DFT results

orthorhombic ScVSi₂ [Pmn2₁], (100) surface plane, 5.4 Å film / PET-OMAD-S (machine-learned potential) / surface energy 1.72 J/m2
monoclinic Sn₂SSe₃ [Pc], ultrathin sheet, 2 layers / r2SCAN+D3(BJ) / cleavage energy 0.30 J/m2
phoenicochroite (CrPb₂O₅), neutral chromium-on-lead antisite defect (5-fold site), 32-atom cell, from the pure elements / r2SCAN+rVV10 (remark: doubtful: it includes the strain energy of another functional's geometry) / formation energy -0.73 eV
2H-SnS₂ [P3̄m1], ultrathin sheet, 3 layers / PBE+D3(BJ) / electron affinity 5.21 eV [expt.: SnS2 (P-3m1): electron affinity 4.16 eV (single crystal, 300 K, slight surface contamination, possible band bending, XPS and IPES)]